Simulation summary

ordered K0.5Na0.5SrCl3 [R3], uniaxial strain ∥ [11-20]: +1.5% by PBEsol (remark: doubtful) -> mh* (harmonic average over directions) 1.502 m_e